First-principles data

We ran PBEsol on the (110) surface plane of CsCl-type TmAu [Pm-3m] (7.5 Å thick layer) and found that its E_vac − E_F is 3.13 eV.
When the (11-20) surface of Nb3VGa2C2 [P3m1] (7.7 Å film) is calculated with LDA, the E_vac − E_F is 3.92 eV.
When the (110) surface plane of CaHfNi2 [P4/mmm] (4.5 Å thick layer) is calculated with PBEsol, the E_vac − E_F is 3.08 eV.
When the (001) surface plane of HfPdSi [Pnma] (7.5 Å thick layer) is calculated with HSE06, the E_vac − E_F is 3.89 eV.